DFT results

[DFT (r2SCAN)] ZnSi5As2 (P-4m2), temperature: 300: c-axis phonon thermal conductivity κph at T = 300 K (Boltzmann transport equation, r²SCAN meta-GGA) = 14.64 W m-1 K-1, relative increase in r²SCAN κ_lat at T = 300 K on removing phonon-isotope scattering = 4.0 %